Calculated properties

LiCuZnGa in F4̄3m
functional: DFT-r2SCAN
signed distance to the hull of all other phases (positive above): 28 meV atom⁻¹
total DOS at the Fermi energy: 0.21 per eV per atom